{"compound": "AlGaMnSe4", "space_group": "I-4", "system": "at 600 K", "method": "r²SCAN+rVV10", "κL along a [W/(m K)]": 2.8, "lattice thermal conductivity κl in the b direction [W/(m K)]": 2.8, "phonon thermal conductivity parallel to c [W/(m K)]": 3.6}
{"compound": "AsCu2", "space_group": "P4/nmm", "method": "r2SCAN", "electrical resistivity along the a axis at 300 K [μΩ cm]": 12, "c-axis resistivity at 300 K [μΩ cm]": 17}
{"compound": "hafnium(IV) chloride (HfCl4)", "space_group": "P2/c", "method": "r²SCAN+rVV10", "energy above the convex hull [meV atom⁻¹]": 0.0, "cohesive energy [eV/atom]": 4.56, "calculated density [g/cm3]": 3.97, "ΔEf with SOC [eV/atom]": -2.166, "expt.": "cohesive energy = 4.33 eV per atom (heats of formation), density = 3.9 g/cm³, formation enthalpy = -991 kJ/mol"}
{"compound": "Cu2LiP2", "space_group": "I4/mmm", "method": "r2SCAN", "heat of formation [eV/atom]": -0.39}
{"compound": "MgNi2O6Te", "space_group": "P2_1/c", "method": "r²SCAN+U", "average on-site IFC (Mg) [N/m]": 156, "average on-site IFC (Ni) [N/m]": 176, "average on-site IFC (Te) [N/m]": 745, "average on-site IFC (O) [N/m]": 237}
{"compound": "Ba3OSi", "space_group": "Imma", "system": "electron transport", "method": "HSE06 with spin–orbit coupling", "Seebeck coefficient α for a doping density of 1e+18/cm³ at 600 K [uV/K]": -234, "Seebeck coefficient α for a doping density of 1e+19/cm³ at 600 K [uV/K]": -304, "Seebeck coefficient α for a doping density of 1e+20/cm³ at 600 K [uV/K]": -155, "Seebeck coefficient α for a doping density of 1e+21/cm³ at 600 K [uV/K]": -58}
{"compound": "O4PdScZn", "space_group": "C2/c", "method": "r2SCAN", "highest phonon frequency ω_max [cm^-1]": 636, "maximum longitudinal phonon frequency at the Gamma point [cm^-1]": 625, "average phonon wavenumber [cm^-1]": 341, "Debye characteristic temperature from the first moment of the phonon spectrum [K]": 654, "largest gap in the phonon spectrum [cm^-1]": 0, "ZPE [meV atom⁻¹]": 63.4}
{"compound": "eulytine-type bismuth orthogermanate", "system": "4f7/2 core orbital of bismuth", "method": "HSE06", "core-level binding energy referenced to the VBM [eV]": 155.37}